DFT results

formula, space group, method, "theoretical smallest direct band-gap energy E_g,dir [eV]"
BaNiP2, Cmcm, HSE06 hybrid DFT, 1.46
trigonal Ba₂PbCl₆, #159, HSE06 hybrid DFT, 4.82
monoclinic Cd₂As₃I, #15, DFT (PBE), 1.05
orthorhombic RaBaTi₂Se₆, #26, r2SCAN meta-GGA, 0.22